Simulation summary

1. SnSi3 in P-4m2, no. 115: HSE06@PBE calculated band gap 0.71 eV
2. Li2MgCuF6 in P4/mmm, no. 123: LDA calculated band gap 0.00 eV
3. ZrSiC2 in P3m1, no. 156, +1.5% biaxial strain in the (0001) plane, other dimensions held: r²SCAN calculated band gap 0.72 eV
4. NbWMn4 in P-3m1, no. 164: r2SCAN+SOC calculated band gap 0.00 eV